With HSE, we obtain for the (010) surface of GeSiC (Cm) (8.3 Å film) a calculated band gap of 0.00 eV. With r²SCAN, we obtain for BaZnAlSi$_2$ (I-4m2) a lattice constant a of 4.524 Å and a lattice constant c of 10.23 Å. With HSE, we obtain for the (010) facet of CdZn$_3$S$_3$Se (Cm) (5.9 Å film) a calculated smallest direct gap of 3.394 eV. With GGA-PBEsol, we obtain for Ti2Co3Pt3 (R-3m) a bulk modulus of 237 GPa. Calculations on the neutral point defect V$_{Ca}$ in CaCuBi (P31m) (27-atom cell) with HSE yield a calculated gap between filled and empty levels of 0.000 eV. Calculations on the (100) surface of BaMgO2 (P4/nmm) (11.8 Å film) with HSE yield a mean distance to the nearest neighbour of 2.162 Å, a distance between the film's outermost nuclei of 9.972 Å and a shortest distance between two atoms of 1.996 Å. With r²SCAN, we obtain for the point defect N$_{O}$ (site 4 of 4) in TiSi$_3$O$_8$ (P2/m) (6.25% N) a lattice constant a of 4.301 Å, a lattice constant b of 2.743 Å, a lattice constant c of 8.664 Å, a mean distance from the doped site to its 3 nearest neighbours of 1.822 Å and a change in volume per atom of 0.911 %. With GGA-PBEsol, we obtain for the (0001) facet of rhombohedral NdOF (R-3m) (6.5 Å film) a largest spin moment on one atom of 2.905 μB.